DFT results

At the r²SCAN+rVV10 level, TlSnAsF6 in No. 143 shows an electron band mass of 1.10 mₑ.

At the r²SCAN+U+rVV10 level, K2MnCrCl6 in No. 87 shows an electron band mass of 3.60 mₑ.

According to DFT-r2SCAN, RbLiPdF6 in No. 149 has an electron band mass of 20.00 mₑ.

According to r²SCAN+U, Ca2Mn(BO3)2 in No. 2 has an electron band mass of 0.84 mₑ.